Computed values

We ran LAK on CaAg$_{2}$ in Imma, #74 (remark: not checked against measurements) and found that its ballistic conductance per unit area across the (001) plane is 0.479 ×10¹⁵ S/m², its ballistic conductance per unit area across the (100) plane is 0.549 ×10¹⁵ S/m², its ballistic conductance per unit area across the (010) plane is 0.414 ×10¹⁵ S/m², its ballistic conductance per unit area across the (110) plane is 0.544 ×10¹⁵ S/m², its ballistic conductance per unit area across the (101) plane is 0.543 ×10¹⁵ S/m² and its ballistic conductance per unit area across the (011) plane is 0.446 ×10¹⁵ S/m².
When Nb5B6 in Cmmm (with the a axis shorter than b) is calculated with r2SCAN with spin–orbit coupling (remark: not checked against measurements), the ballistic conductance per unit area across the (111) plane is 0.580 ×10¹⁵ S/m² and the average Sharvin conductance per unit area over all plane orientations is 0.591 ×10¹⁵ S/m².
When ScPtGa in Pnma, #62 is calculated with hybrid DFT (HSE06) (remark: not checked against measurements), the ballistic conductance per unit area across the (001) plane is 0.387 ×10¹⁵ S/m², the ballistic conductance per unit area across the (100) plane is 0.627 ×10¹⁵ S/m², the ballistic conductance per unit area across the (010) plane is 0.505 ×10¹⁵ S/m², the ballistic conductance per unit area across the (110) plane is 0.592 ×10¹⁵ S/m², the ballistic conductance per unit area across the (101) plane is 0.584 ×10¹⁵ S/m² and the ballistic conductance per unit area across the (011) plane is 0.484 ×10¹⁵ S/m².
When Ni2AuSn4 in R-3m is calculated with DFT (r2SCAN) (remark: not checked against measurements), the ballistic conductance per unit area across the (0001) plane is 0.425 ×10¹⁵ S/m², the ballistic conductance per unit area across the (10$\bar{1}$0) plane is 0.673 ×10¹⁵ S/m², the ballistic conductance per unit area across the (11$\bar{2}$0) plane is 0.650 ×10¹⁵ S/m², the ballistic conductance per unit area across the (10$\bar{1}$1) plane is 0.671 ×10¹⁵ S/m² and the average Sharvin conductance per unit area over all plane orientations is 0.579 ×10¹⁵ S/m².